Computed values

Task: estimate the r2SCAN result for La17Al4Si9N33 (space group F-43m, #216).
Answer: B/G 2.20, P-wave velocity VP 6.37 km/s, transverse sound velocity 3.39 km/s, average elastic wave velocity vm 3.79 km/s, Debye temperature TD 463 K and minimum lattice contribution to the thermal conductivity 1.2 W/(m K)